alpha-quartz SiO₂ [P3₂21, no. 154], complex of phosphorus substituting for silicon and nitrogen substituting for oxygen (P_{Si}–N_{O}), charge +1, spin 1/2, about C1 symmetry, nucleus: O with 2 Si at 1.60 to 1.62 Å, 2.69 Å from the atom with the most spin by PBEsol on HSE06 geometries -> isotropic ¹⁷O hyperfine coupling a -0.40 MHz, axial ¹⁷O hyperfine coupling b (A∥ = a + 2b) -10.4 MHz, quadrupole coupling eQVzz/h of ¹⁷O -4.89 MHz, net spin on the atom (in its Voronoi cell) 0.061 electrons
monoclinic HfO₂ [P2₁/c, no. 14], arsenic substituting for oxygen (As_{O}), charge +2, spin 1/2, on the O site with 3 Hf at a mean 2.08 Å, about C1 symmetry, nucleus: O with 4 Hf at 2.13 to 2.28 Å, 2.79 Å from the atom with the most spin by DD-PBE0 on HSE06 geometries (remark: this charge is never the stable one) -> isotropic ¹⁷O hyperfine coupling a -19.3 MHz, axial ¹⁷O hyperfine coupling b (A∥ = a + 2b) -6.26 MHz, quadrupole coupling eQVzz/h of ¹⁷O 0.67 MHz, net spin on the atom (in its Voronoi cell) 0.046 electrons